Simulation summary

When a Ga atom (neighbours O at 1.82, 1.83 and 1.84 Å; nearest metal Zn at 2.82 Å; 1.81 Å from the defect) with the most spin in its sphere at an O vacancy holding one H (charge 0; as H on metal; the missing O was bonded to 1 Ga and 3 Zn; nearest metals Zn at 1.8 Å, Ga at 1.8 Å, Zn at 2.9 Å, Zn at 3.4 Å and Zn at 3.4 Å) in amorphous oxide with a metal composition of In:Ga:Zn = 1:1:2 is calculated with HSE06 on r2SCAN geometries (remark: a learned potential made the glass; this form is never the stable one in HSE06), the s-orbital spin population in the atom's PAW sphere is 0.054 electrons, the p component of the local spin magnetization in the PAW sphere is 0.087 electrons and the d-orbital spin population in the atom's PAW sphere is 0.016 electrons. We ran LAK on r2SCAN geometries on an O atom (neighbours Zn at 2.03 Å (which has 4 O), In at 2.11 Å (5 O), Zn at 2.12 Å (4 O), Zn at 2.18 Å (5 O); 2.48 Å from the defect) at interstitial H (charge 0; as H on metal; nearest metals Zn at 1.9 Å, Zn at 2.2 Å, Zn at 2.7 Å, Zn at 2.7 Å and Zn at 2.9 Å) in amorphous indium-zinc oxide (1:3 In:Zn) (remark: a learned potential made the glass; this form is never the stable one in HSE06) and found that its s-orbital spin population in the atom's PAW sphere is 0.003 electrons and its p component of the local spin magnetization in the PAW sphere is 0.064 electrons. When an O atom (neighbours Ga at 1.85 Å (which has 5 O), Ga at 1.87 Å (2 O), Ga at 1.96 Å (6 O); 2.94 Å from the defect) at an O vacancy holding one H (charge 0; as H on metal; the missing O was bonded to 3 Ga; nearest metals Ga at 1.6 Å, Ga at 1.8 Å, Ga at 2.3 Å, Ga at 3.4 Å and Ga at 3.5 Å) in amorphous gallium-zinc oxide (5:1 Ga:Zn) is calculated with r²SCAN (remark: a learned potential made the glass; this form is never the stable one in HSE06), the s-orbital spin population in the atom's PAW sphere is 0.006 electrons and the p component of the local spin magnetization in the PAW sphere is 0.044 electrons. When a Ga atom (neighbours O at 1.82, 1.86, 1.99 and 2.03 Å; nearest metal Ga at 2.81 Å; 1.82 Å from the defect) at an O vacancy (charge +1; the missing O was bonded to 3 Ga; nearest metals Ga at 1.6 Å, Ga at 1.8 Å, Ga at 2.1 Å, Ga at 3.2 Å and Ga at 3.9 Å) in amorphous indium-gallium oxide (1:5 In:Ga) is calculated with r²SCAN (remark: a learned potential made the glass; this form is never the stable one in HSE06), the s-orbital spin population in the atom's PAW sphere is 0.034 electrons, the p component of the local spin magnetization in the PAW sphere is 0.050 electrons and the d-orbital spin population in the atom's PAW sphere is 0.014 electrons. When an In atom (neighbours O at 2.13, 2.16, 2.28, 2.29 and 2.39 Å; nearest metal Ga at 3.21 Å; 1.94 Å from the defect) with the most spin in its sphere at an O vacancy (charge +1; the missing O was bonded to 3 In and 1 Ga; nearest metals In at 1.9 Å, In at 2.0 Å, Ga at 2.4 Å, In at 2.8 Å and Zn at 3.3 Å) in amorphous oxide with a metal composition of In:Ga:Zn = 2:1:1 is calculated with r²SCAN (remark: a learned potential made the glass; it may ionize in a larger cell; this form is never the stable one in HSE06), the s-orbital spin population in the atom's PAW sphere is 0.127 electrons, the p component of the local spin magnetization in the PAW sphere is 0.061 electrons and the d-orbital spin population in the atom's PAW sphere is 0.002 electrons. When an In atom (neighbours O at 2.11, 2.11, 2.12 and 2.13 Å; H at 1.89 Å; nearest metal Zn at 3.09 Å; 1.89 Å from the defect) at an O vacancy holding one H (charge 0; as H on metal; the missing O was bonded to 2 In and 1 Ga; nearest metals Ga at 1.7 Å, In at 1.9 Å, Ga at 3.3 Å, In at 3.4 Å and Zn at 3.7 Å) in amorphous InGaZnO4 of low density (4.75 g/cm³) is calculated with HSE06 on r2SCAN geometries (remark: a learned potential made the glass; this form is never the stable one in HSE06), the s-orbital spin population in the atom's PAW sphere is 0.004 electrons, the p component of the local spin magnetization in the PAW sphere is 0.003 electrons and the d-orbital spin population in the atom's PAW sphere is 0.001 electrons. We ran r²SCAN on a Ga atom (neighbours O at 1.82, 1.85, 1.88 and 1.94 Å; nearest metal Ga at 2.94 Å; 4.19 Å from the defect) at interstitial H (charge 0; as H on metal; nearest metals Ga at 1.9 Å, Ga at 2.5 Å, In at 2.7 Å, Ga at 2.7 Å and In at 2.7 Å) in amorphous In-Ga oxide (In:Ga = 1:1) (remark: a learned potential made the glass; this form is never the stable one in HSE06) and found that its s-orbital spin population in the atom's PAW sphere is 0.003 electrons, its p component of the local spin magnetization in the PAW sphere is 0.004 electrons and its d-orbital spin population in the atom's PAW sphere is 0.001 electrons. We ran r²SCAN on an H atom (no metal; nearest O at 2.22 and 2.25 Å; H at 0.771 Å) at an O vacancy holding two H (charge +1; as H2; the missing O was bonded to 3 Ga; nearest metals Ga at 1.9 Å, Ga at 2.4 Å, Ga at 2.8 Å, Ga at 3.0 Å and Ga at 3.2 Å) in amorphous oxide with a metal composition of In:Ga:Zn = 1:4:1 (remark: a learned potential made the glass; this form is never the stable one in HSE06) and found that its s-orbital spin population in the atom's PAW sphere is 0.066 electrons. We ran HSE06 on r2SCAN geometries on a Ga atom (neighbours O at 1.84, 1.86 and 1.91 Å; H at 1.61 Å; nearest metal Ga at 2.86 Å; 1.55 Å from the defect) at an O vacancy holding one H (charge 0; as H on metal; the missing O was bonded to 2 Ga and 1 Zn; nearest metals Ga at 1.6 Å, Ga at 2.0 Å, Zn at 2.2 Å, Ga at 3.3 Å and Ga at 3.5 Å) in amorphous gallium-zinc oxide (1:1 Ga:Zn) (remark: a learned potential made the glass; it may ionize in a larger cell; this form is never the stable one in HSE06) and found that its s-orbital spin population in the atom's PAW sphere is -0.005 electrons, its p component of the local spin magnetization in the PAW sphere is 0.001 electrons and its d-orbital spin population in the atom's PAW sphere is 0.014 electrons. When an In atom (neighbours O at 2.07, 2.15, 2.21, 2.23 and 2.24 Å; nearest metal Zn at 3.16 Å; 5.44 Å from the defect) at an O vacancy (charge +1; the missing O was bonded to 1 In, 1 Ga and 1 Zn; nearest metals In at 2.3 Å, Zn at 2.3 Å, Ga at 2.6 Å, Zn at 3.2 Å and Ga at 3.6 Å) in amorphous oxide with a metal composition of In:Ga:Zn = 1:3:2 is calculated with LAK on r2SCAN geometries (remark: a learned potential made the glass; it may ionize in a larger cell; this form is never the stable one in HSE06), the s-orbital spin population in the atom's PAW sphere is 0.003 electrons, the p component of the local spin magnetization in the PAW sphere is 0.000 electrons and the d-orbital spin population in the atom's PAW sphere is 0.000 electrons. When an In atom (neighbours O at 2.06, 2.08, 2.14, 2.23, 2.30 and 2.32 Å; nearest metal Zn at 3.01 Å; 4.32 Å from the defect) at an O vacancy holding two H (charge +1; as two H on metals; the missing O was bonded to 4 Zn; nearest metals Zn at 1.8 Å, Zn at 2.1 Å, Zn at 2.5 Å, Zn at 2.8 Å and Ga at 3.4 Å) in amorphous oxide with a metal composition of In:Ga:Zn = 1:3:6 is calculated with LAK on r2SCAN geometries (remark: a learned potential made the glass; the structure isn't a minimum in HSE06; this form is never the stable one in HSE06), the s-orbital spin population in the atom's PAW sphere is -0.003 electrons, the p component of the local spin magnetization in the PAW sphere is -0.001 electrons and the d-orbital spin population in the atom's PAW sphere is 0.003 electrons. We ran HSE06 on r2SCAN geometries on an In atom (neighbours O at 2.08, 2.12, 2.12, 2.18 and 2.22 Å; nearest metal In at 3.21 Å; 4.5 Å from the defect) at an O vacancy (charge +1; the missing O was bonded to 3 In; nearest metals In at 2.1 Å, In at 2.1 Å, In at 2.5 Å, Zn at 2.9 Å and In at 3.3 Å) in amorphous oxide with a metal composition of In:Ga:Zn = 4:2:3 (remark: a learned potential made the glass; it may ionize in a larger cell; this form is never the stable one in HSE06) and found that its s-orbital spin population in the atom's PAW sphere is 0.007 electrons, its p component of the local spin magnetization in the PAW sphere is 0.000 electrons and its d-orbital spin population in the atom's PAW sphere is 0.000 electrons. We ran LAK on r2SCAN geometries on a Zn atom (neighbours O at 1.90, 1.90, 2.09 and 2.13 Å; nearest metal Ga at 2.74 Å; 2.23 Å from the defect) at an O vacancy (charge +1; the missing O was bonded to 1 Ga and 3 Zn; nearest metals Ga at 1.5 Å, Zn at 1.9 Å, Zn at 2.2 Å, Zn at 2.3 Å and Zn at 3.4 Å) in amorphous Ga-Zn oxide (Ga:Zn = 1:5) (remark: a learned potential made the glass; this form is never the stable one in HSE06) and found that its s-orbital spin population in the atom's PAW sphere is -0.003 electrons, its p component of the local spin magnetization in the PAW sphere is -0.001 electrons and its d-orbital spin population in the atom's PAW sphere is 0.010 electrons. When a Zn atom (neighbours O at 1.93, 1.94, 2.07 and 2.08 Å; H at 1.79 Å; nearest metal Zn at 2.99 Å; 1.79 Å from the defect) at interstitial H (charge 0; as H on metal; nearest metals Zn at 1.8 Å, Zn at 2.0 Å, In at 2.2 Å, Zn at 3.1 Å and Zn at 3.1 Å) in amorphous In-Zn oxide (In:Zn = 1:2) is calculated with HSE06 on r2SCAN geometries (remark: a learned potential made the glass; the structure isn't a minimum in HSE06; this form is never the stable one in HSE06), the s-orbital spin population in the atom's PAW sphere is -0.014 electrons, the p component of the local spin magnetization in the PAW sphere is 0.000 electrons and the d-orbital spin population in the atom's PAW sphere is 0.066 electrons. We ran HSE06 on r2SCAN geometries on an O atom (neighbours Zn at 1.93 Å (which has 4 O), In at 2.09 Å (5 O), In at 2.23 Å (6 O); H at 2.02 Å; 2.02 Å from the defect) with the most spin in its sphere at interstitial H (charge 0; as H on metal; nearest metals Zn at 1.8 Å, Ga at 2.2 Å, In at 2.5 Å, Ga at 3.2 Å and Ga at 3.4 Å) in amorphous oxide with a metal composition of In:Ga:Zn = 2:3:1 (remark: a learned potential made the glass; the structure isn't a minimum in HSE06; this form is never the stable one in HSE06) and found that its s-orbital spin population in the atom's PAW sphere is 0.011 electrons and its p component of the local spin magnetization in the PAW sphere is 0.296 electrons. When a Zn atom (neighbours O at 1.94, 1.95 and 2.06 Å; nearest metal Zn at 2.71 Å; 1.71 Å from the defect) at an O vacancy (charge +1; the missing O was bonded to 1 In and 2 Zn; nearest metals Zn at 1.6 Å, Zn at 1.7 Å, Zn at 2.7 Å, In at 3.0 Å and In at 3.1 Å) in amorphous oxide with a metal composition of In:Ga:Zn = 1:1:4 is calculated with r²SCAN (remark: a learned potential made the glass; it may ionize in a larger cell; this form is never the stable one in HSE06), the s-orbital spin population in the atom's PAW sphere is 0.050 electrons, the p component of the local spin magnetization in the PAW sphere is 0.046 electrons and the d-orbital spin population in the atom's PAW sphere is 0.014 electrons. When an In atom (neighbours O at 2.11, 2.19, 2.20, 2.20, 2.21 and 2.62 Å; nearest metal Zn at 3.09 Å; 4.89 Å from the defect) at an O vacancy (charge +1; the missing O was bonded to 2 In and 2 Zn; nearest metals In at 2.3 Å, In at 2.3 Å, Zn at 2.7 Å, Zn at 3.1 Å and In at 3.7 Å) in amorphous In-Ga-Zn oxide (In:Ga:Zn = 2:1:2) is calculated with HSE06 on r2SCAN geometries (remark: a learned potential made the glass; it may ionize in a larger cell; this form is never the stable one in HSE06), the s-orbital spin population in the atom's PAW sphere is 0.010 electrons, the p component of the local spin magnetization in the PAW sphere is 0.002 electrons and the d-orbital spin population in the atom's PAW sphere is 0.000 electrons. We ran LAK on r2SCAN geometries on an H atom (no metal; nearest O at 2.23 and 2.35 Å) with the most spin in its sphere at interstitial H (charge 0; as unbonded H; nearest metals Ga at 2.4 Å, Ga at 2.7 Å, Ga at 2.8 Å, Ga at 2.9 Å and Ga at 3.0 Å) in glassy Ga₂O₃ (remark: a learned potential made the glass; this form is never the stable one in HSE06) and found that its s-orbital spin population in the atom's PAW sphere is 0.356 electrons. We ran LAK on r2SCAN geometries on a Zn atom (neighbours O at 1.95, 1.98, 2.01 and 2.26 Å; nearest metal Zn at 2.83 Å; 2.08 Å from the defect) at an O vacancy (charge +1; the missing O was bonded to 2 In and 2 Zn; nearest metals In at 2.0 Å, Zn at 2.1 Å, In at 2.5 Å, Zn at 2.6 Å and Zn at 3.4 Å) in amorphous indium-zinc oxide (1:5 In:Zn) (remark: a learned potential made the glass; it may ionize in a larger cell; this form is never the stable one in HSE06) and found that its s-orbital spin population in the atom's PAW sphere is 0.002 electrons, its p component of the local spin magnetization in the PAW sphere is 0.002 electrons and its d-orbital spin population in the atom's PAW sphere is 0.005 electrons. We ran LAK on r2SCAN geometries on a Ga atom (neighbours O at 1.78, 1.95 and 1.97 Å; nearest metal Ga at 2.92 Å; 4.09 Å from the defect) with the most spin in its sphere at an O vacancy (charge +1; the missing O was bonded to 1 In and 2 Ga; nearest metals Ga at 1.7 Å, In at 1.9 Å, Ga at 2.3 Å, In at 2.7 Å and Ga at 3.5 Å) in amorphous indium-gallium oxide (1:2 In:Ga) (remark: a learned potential made the glass; this form is never the stable one in HSE06) and found that its s-orbital spin population in the atom's PAW sphere is 0.146 electrons, its p component of the local spin magnetization in the PAW sphere is 0.110 electrons and its d-orbital spin population in the atom's PAW sphere is 0.001 electrons. When an O atom (neighbours Zn at 2.03 Å (which has 5 O), In at 2.13 Å (5 O), In at 2.17 Å (5 O), In at 2.19 Å (4 O); 2.76 Å from the defect) at an O vacancy (charge +1; the missing O was bonded to 3 In and 1 Ga; nearest metals In at 1.9 Å, In at 2.3 Å, In at 2.5 Å, Ga at 2.8 Å and In at 3.8 Å) in amorphous oxide with a metal composition of In:Ga:Zn = 3:2:1 is calculated with LAK on r2SCAN geometries (remark: a learned potential made the glass; it may ionize in a larger cell; this form is never the stable one in HSE06), the s-orbital spin population in the atom's PAW sphere is 0.012 electrons and the p component of the local spin magnetization in the PAW sphere is 0.070 electrons. We ran LAK on r2SCAN geometries on an In atom (neighbours O at 2.11, 2.13, 2.16 and 2.18 Å; H at 1.96 Å; nearest metal Ga at 3.40 Å; 1.96 Å from the defect) at an O vacancy holding one H (charge 0; as H on metal; the missing O was bonded to 3 In; nearest metals In at 2.0 Å, In at 2.1 Å, In at 2.1 Å, Ga at 3.5 Å and In at 3.8 Å) in amorphous oxide with a metal composition of In:Ga:Zn = 3:1:1 (remark: a learned potential made the glass; it may ionize in a larger cell; this form is never the stable one in HSE06) and found that its s-orbital spin population in the atom's PAW sphere is 0.002 electrons, its p component of the local spin magnetization in the PAW sphere is 0.005 electrons and its d-orbital spin population in the atom's PAW sphere is 0.007 electrons. We ran r²SCAN on a Zn atom (neighbours O at 1.96, 1.96, 2.06 and 2.07 Å; nearest metal Zn at 2.88 Å; 4.1 Å from the defect) at an O vacancy (charge +1; the missing O was bonded to 1 Ga and 3 Zn; nearest metals Ga at 1.9 Å, Zn at 2.2 Å, Zn at 2.3 Å, Zn at 2.5 Å and Zn at 3.5 Å) in amorphous Ga-Zn oxide (Ga:Zn = 1:2) (remark: a learned potential made the glass; it may ionize in a larger cell; this form is never the stable one in HSE06) and found that its s-orbital spin population in the atom's PAW sphere is 0.003 electrons, its p component of the local spin magnetization in the PAW sphere is 0.002 electrons and its d-orbital spin population in the atom's PAW sphere is 0.001 electrons. When an In atom (neighbours O at 2.08, 2.08, 2.09, 2.16 and 2.27 Å; nearest metal Zn at 2.96 Å; 4.05 Å from the defect) at interstitial H (charge 0; as H on metal; nearest metals Zn at 1.8 Å, Ga at 2.5 Å, Ga at 2.9 Å, Ga at 3.0 Å and Ga at 3.1 Å) in amorphous oxide with a metal composition of In:Ga:Zn = 1:2:1 is calculated with r²SCAN (remark: a learned potential made the glass; this form is never the stable one in HSE06), the s-orbital spin population in the atom's PAW sphere is -0.001 electrons, the p component of the local spin magnetization in the PAW sphere is 0.000 electrons and the d-orbital spin population in the atom's PAW sphere is 0.000 electrons.